a-InGaZnO (In:Ga:Zn = 2:3:1), Ga atom (neighbours O at 1.82, 1.82, 1.84 and 1.93 Å; nearest metal Ga at 3.27 Å; 2.44 Å from the defect) at interstitial H (charge +1; as a hydroxyl; nearest metals Ga at 2.4 Å, Ga at 2.7 Å, Ga at 2.7 Å, Ga at 3.4 Å and In at 3.5 Å) by r²SCAN (remark: such values missed their lab check; a learned potential made the glass) → C_Q(⁷¹Ga) 16.3 MHz, quadrupolar asymmetry 0.43
a-InGaZnO (In:Ga:Zn = 3:2:1), Ga atom (bonded to 4 O; 3.65 Å from the defect) at interstitial H (charge +1; as a hydroxyl; nearest metals Ga at 2.4 Å, Zn at 2.7 Å, In at 2.7 Å, Ga at 2.8 Å and In at 3.2 Å) by r²SCAN (remark: such values missed their lab check; a learned potential made the glass) → C_Q(⁷¹Ga) 12.8 MHz, quadrupolar asymmetry 0.64
amorphous In-Ga mixed oxide with a molar In-to-Ga ratio of 1:2, Ga atom (bonded to 5 O; 3.10 Å from the defect) at interstitial H (charge -1; as a hydroxyl; nearest metals Ga at 2.4 Å, In at 2.8 Å, Ga at 2.9 Å, Ga at 3.1 Å and Ga at 3.4 Å) by r²SCAN (remark: such values missed their lab check; a learned potential made the glass; metals trap two of the electrons, and in HSE06 such forms are almost never as stable as charge +1) → C_Q(⁷¹Ga) 15.7 MHz, quadrupolar asymmetry 0.50
amorphous In-Ga mixed oxide with a molar In-to-Ga ratio of 1:1, Ga atom (neighbours O at 1.88, 1.91, 1.98 and 1.99 Å; H at 1.69 Å; nearest metal Ga at 2.89 Å; 1.69 Å from the defect) at an O vacancy with one H 4.3 Å away (charge -1; as H on metal; the missing O was bonded to 1 In and 2 Ga; the metals nearest to the vacant site are Ga at 1.6 Å, Ga at 1.7 Å, In at 1.8 Å, Ga at 2.7 Å and Ga at 4.2 Å) by r²SCAN (remark: such values missed their lab check; a learned potential made the glass; metals trap two of the electrons, and in HSE06 such forms are almost never as stable as charge +1) → C_Q(⁷¹Ga) 19.9 MHz, quadrupolar asymmetry 0.84
amorphous In-Ga mixed oxide with a molar In-to-Ga ratio of 1:5, Ga atom (bonded to 5 O; 3.95 Å from the defect) at an O vacancy holding one H (charge -1; as H on metal; the missing O was bonded to 1 In and 2 Ga; nearest metals Ga at 1.3 Å, Ga at 2.0 Å, In at 2.2 Å, Ga at 3.5 Å and Ga at 3.6 Å) by HSE06 on r²SCAN geometries (remark: such values missed their lab check; a learned potential made the glass; metals trap two of the electrons, and in HSE06 such forms are almost never as stable as charge +1) → C_Q(⁷¹Ga) 14.3 MHz
amorphous Ga-Zn oxide (Ga:Zn = 2:1), Ga atom (bonded to 5 O; to 4 O without the defect; 3.47 Å from the defect) at interstitial H (charge -1; as a hydroxyl; nearest metals Zn at 2.4 Å, Ga at 2.4 Å, Ga at 2.4 Å, Zn at 2.5 Å and Ga at 2.6 Å) by HSE06 on r²SCAN geometries (remark: such values missed their lab check; a learned potential made the glass; metals trap two of the electrons; includes a lasting rearrangement of the glass) → C_Q(⁷¹Ga) 13.6 MHz
amorphous In-Ga-Zn oxide (In:Ga:Zn = 1:3:6), Ga atom (bonded to 4 O at 1.82 to 1.90 Å), defect-free, quenched sample 7 by LAK on r²SCAN geometries (remark: such values missed their lab check; a learned potential made the glass) → C_Q(⁷¹Ga) 18.2 MHz
Ga<sub>2</sub>O<sub>3</sub> in the amorphous state, Ga atom (bonded to 4 O at 1.82 to 1.86 Å) (the lower in coupling of 2 such), undefected host, quenched structure no. 6 by LAK on r²SCAN geometries (remark: such values missed their lab check; a learned potential made the glass) → C_Q(⁷¹Ga) -11.6 MHz
amorphous In-Ga oxide (In:Ga = 2:1), Ga atom (bonded to 5 O; 2.50 Å from the defect) at two interstitial H from a split H2 (charge 0; as one H on metal and a hydroxyl; the metals nearest to either H are In at 1.7 Å, Ga at 2.5 Å, In at 2.7 Å, In at 2.8 Å and In at 3.0 Å) by HSE06 on r²SCAN geometries (remark: such values missed their lab check; a learned potential made the glass) → C_Q(⁷¹Ga) 19.2 MHz
amorphous Ga-Zn mixed oxide with a molar Ga-to-Zn ratio of 5:1, Ga atom (bonded to 5 O at 1.86 to 2.00 Å), undefected host, quenched structure no. 3 by LAK on r²SCAN geometries (remark: such values missed their lab check; a learned potential made the glass) → C_Q(⁷¹Ga) 21.2 MHz
amorphous Ga-Zn mixed oxide with a molar Ga-to-Zn ratio of 1:1, Ga atom (bonded to 4 O; 3.73 Å from the defect) at an O vacancy (charge +2; the missing O was bonded to 2 Ga and 1 Zn; nearest metals Zn at 2.1 Å, Ga at 2.1 Å, Ga at 2.5 Å, Ga at 3.1 Å and Ga at 3.7 Å) by r²SCAN (remark: such values missed their lab check; a learned potential made the glass; includes a lasting rearrangement of the glass) → C_Q(⁷¹Ga) -14.0 MHz, quadrupolar asymmetry 0.80